Computed values

amorphous SiO2 surface with an OH density of 4.1 nm⁻², reaction O-H* + AlMe3 → O-AlMe2* + CH4 (AlMe3 = trimethylaluminium) at a full inhibitor layer of acetic acid (bound by AcOH + OH* → C2H3O2* + H2O; 3.4 per nm²), simulation cell cross-section 1.45 nm² by HSE06-D3(BJ)//r2SCAN+rVV10 (remark: not checked against measurements; one patch of a glass that a learned potential made; the slab has a lower form) => transition-state energy (relative to the separated reactants) -0.05 eV, activation barrier (from the adsorbed state) 1.13 eV, shift of the transition-state energy by the inhibitor (inhibited less uninhibited surface, each at its best site) 0.83 eV, reaction energy (from the separated reactants to the adsorbed products) -2.57 eV, reaction energy (from the separated reactants to the separated products) -2.39 eV
bare Ru(0001), reaction HfCp(NMe2)3 → C11H22HfN3* + H* (by C-H scission; HfCp(NMe2)3 = (cyclopentadienyl)tris(dimethylamido)hafnium) at a full inhibitor layer of aniline (bound by aniline → C6H6N* + ½ H2; 1.9 per nm²), 1.57 nm² cell by optB88-vdW//r2SCAN+rVV10 (remark: not checked against measurements) => transition-state energy (relative to the separated reactants) -0.36 eV, activation barrier (from the adsorbed state) 0.87 eV, shift of the transition-state energy by the inhibitor (inhibited less uninhibited surface, each at its best site) 1.81 eV, reaction energy (from the separated reactants to the adsorbed products) -1.17 eV
amorphous Si3N4 with surface densities of 4.3 NH2 and 4.3 NH per nm², reaction [C2H3O2]* + MoF6 → F* + [C2H3O2]MoF5 at a full inhibitor layer of acetic acid (bound by AcOH + NH2* → C2H3O2* + NH3; 4.3 per nm²), simulation cell cross-section 1.16 nm² by HSE06-D3(BJ)//r2SCAN+rVV10 (remark: not checked against measurements; from a constrained structure, not a true saddle; its edge-sharing tetrahedra may be unusually reactive; one patch of a glass that a learned potential made; the slab has a lower form) => transition-state energy (relative to the separated reactants) 0.83 eV
amorphous Ta2O5 surface with an OH density of 4.7 nm⁻², reaction MoOCl4 → MoOCl3* + Cl* (with one of the surface's O pulled off it and onto the Mo), simulation cell cross-section 1.27 nm² by r2SCAN+rVV10 (remark: this method missed its lab check on barriers; a lower path may exist; one patch of a glass that a learned potential made; the slab has a lower form) => transition-state energy (relative to the separated reactants) -1.24 eV